Calculated properties

orthorhombic Sc2HfS4 (#65), H_i⁰, 28-atom supercell, referenced to the pure elements by HSE06 hybrid DFT (remark: doubtful: it includes the strain energy of another functional's geometry) => formation energy 0.64 eV
orthorhombic Si3C(001) surface (#63), d_slab = 10.0 Å by MACE-MPA-0 (machine-learned potential) => surface energy 1.31 J/m2
rhombohedral Nb3WC4(11-20) surface (#166), d_slab = 4.7 Å by HSE06 hybrid DFT => calculated band gap 0.00 eV
orthorhombic BaNCOI (#62), P_C, 1 out of 8 by DD-RSH-CAM (remark: doubtful) => calculated widest gap near the Fermi level 3.176 eV